Simulation summary

Si(001)-(2×1) surface terminated with hydrogen except at the reaction site, gain peak (mostly the symmetric Si-H stretch of SiH3 bonded to Ge) in the infrared difference spectrum (after less before, reacting groups only, field normal to the surface, 20 cm-1 line width) of the step Si2H6(g) → SiH3* + SiH3* (at neighbouring atoms of two dimers in one row (bare Ge and bare Ge)), 2.4 nm² cell; r2SCAN+rVV10 (remark: the product may have lower forms); harmonic normal-mode frequency 2200 1/cm